DFT results

r²SCAN gives ScZrTiAl (space group P4/nmm) a wavelength of the reflectance dip of 740 nm and a reflectance at the dip of 57 %. HSE06 predicts that CaGeO$_{3}$ (space group R$\bar{3}$) has a calculated E$_{g}$ of 5.78 eV. HSE06 gives Pr<sub>4</sub>CuBr<sub>5</sub> (space group No. 12) (remark: 4f levels left out) a calculated E$_{g}$ of 0.00 eV. HSE06 gives PaSc$_{2}$Rb$_{2}$S$_{6}$ (space group C2/m) a calculated min. direct gap of 1.66 eV.